When an Y_Si center in silicon (Si) (charge 0, spin 1/2, about C1 symmetry, nucleus: Si with 4 Si at 2.34 to 2.36 Å, 5.27 Å from the atom with the most spin) is calculated with HSE06 (remark: sensitive to the k-mesh; the isotropic part lacks core polarization), the principal ²⁹Si hyperfine value (smallest in size) is -21.0 MHz, the principal ²⁹Si hyperfine value (middle in size) is -21.2 MHz and the principal ²⁹Si hyperfine value (largest in size) is -32.8 MHz.
When a Zr_Si center in β-silicon nitride (charge -1, spin 1/2, about Cs symmetry, nucleus: Si with 4 N at 1.66 to 1.77 Å, 2.94 Å from the atom with the most spin) is calculated with HSE06 (remark: the isotropic part lacks core polarization), the principal ²⁹Si hyperfine value (smallest in size) is -23.2 MHz, the principal ²⁹Si hyperfine value (middle in size) is -23.7 MHz and the principal ²⁹Si hyperfine value (largest in size) is -25.8 MHz.
When a vacancy of Si next to interstitial H in 3C-SiC in F-43m (3C polytype, charge 0, spin 3/2, about C3v symmetry, nucleus: Si with 4 C at 1.88 to 1.89 Å, 4.61 Å from the atom with the most spin, mean of 3 alike) is calculated with HSE06 (remark: a state with opposed spins is lower; not HSE06's ground state; the isotropic part lacks core polarization), the principal ²⁹Si hyperfine value (smallest in size) is -1.48 MHz, the principal ²⁹Si hyperfine value (middle in size) is -1.55 MHz and the principal ²⁹Si hyperfine value (largest in size) is -2.88 MHz.
We ran HSE06 on C on Si's site next to interstitial O in alpha-quartz SiO2 in P3221 (charge +1, spin 1/2, about C1 symmetry, nucleus: Si with 4 O at 1.59 to 1.71 Å, 2.44 Å from the atom with the most spin) (remark: the isotropic part lacks core polarization) and found that its principal ²⁹Si hyperfine value (smallest in size) is 7.43 MHz, its principal ²⁹Si hyperfine value (middle in size) is 8.71 MHz and its principal ²⁹Si hyperfine value (largest in size) is 9.96 MHz.